Simulation summary

Calculations on BaRh2Sb2 in I4/mmm, #139 with r²SCAN yield a compression modulus of 65 GPa.
With r²SCAN, we obtain for Ca2Si3 in P3m1, #156 a volumetric mass density of 2.30 g/cm³, a decomposition energy (negative if stable) of 268 meV atom⁻¹, an atomisation energy per atom of 3.87 eV/atom and a Fermi-level density of states of 0.25 per eV per atom.
With r²SCAN+U+rVV10 fit to orders, we obtain for TlCoCl3 in Pnma (transition: Néel) a Curie-Weiss temperature from energy mapping of -357 K, a spin-wave bandwidth (total-energy mapping method) of 52 meV and a magnon velocity v_m by energy-mapping analysis of 22.2 km s⁻¹.
With r²SCAN, we obtain for Mg3WN4 in Cmcm, #63 (metal: Mg, start: crystal) a Q_red (first step, Mg uptake) of 171 mAh/g and a theoretical Mg capacity of the first oxidation plateau of 343 mAh/g.